crystal, case, method, length of the breaking N-N bond at the TS [Å], modulus of the imaginary harmonic frequency of the transition structure on a rigid slab [cm-1], net Bader charge of the adsorbate at the transition state [e], "ZPE correction to E_a,fwd [eV]"
reaction (CH3)2NNH2* → N(CH3)2* + NH2* on Ir(111) precovered with 2.5 Me-amd per nm², "1.61 nm² cell, Me-amd: N,N'-dimethylacetamidinate", rev-vdW-DF2, 1.80, 363, 0.05, -0.07